DFT results

2H-gallium antimonide / MACE-MPA-0 (machine-learned potential) / softest optical mode frequency at q = 0 (negative if unstable) 47.65 cm^-1
fluorite ceria, +2% [110] uniaxial strain, lateral dimensions fixed / PET-OMat-S (machine-learned potential) / softest optical mode frequency at q = 0 (negative if unstable) 240.1 cm^-1
GeSi3 (P3m1), +1.5% biaxial strain in the (0001) plane / GFN1-xTB (tight binding) / softest optical mode frequency at q = 0 (negative if unstable) 77.75 cm^-1
Sc2SeTe2, sheet / PET-OMat-S (machine-learned potential) / softest optical mode frequency at q = 0 (negative if unstable) 50.86 cm^-1
Co4SiGe3 (Pm) / PET-OMat-S (machine-learned potential) / softest optical mode frequency at q = 0 (negative if unstable) 103.2 cm^-1
1T-hafnium diselenide, (0001)-plane biaxial strain: +1.5% / CHGNet 0.3.0+D3(BJ) (machine-learned potential) / softest optical mode frequency at q = 0 (negative if unstable) 92.69 cm^-1
Ni2Pd (P-3m1) / SevenNet-l3i5 (machine-learned potential) / softest optical mode frequency at q = 0 (negative if unstable) 83.71 cm^-1
HfNbTi2O8 (Cmm2) / SevenNet-0 (machine-learned potential) / softest optical mode frequency at q = 0 (negative if unstable) 74.54 cm^-1